Pd6Ge2Si (space group P-62m), P-62m-ordered, unlike-pair fraction 42% by DFT-PBEsol (remark: doubtful: it includes the strain energy of another functional's geometry) → energy relative to the P-62m order with 50% unlike pairs 33.19 meV/atom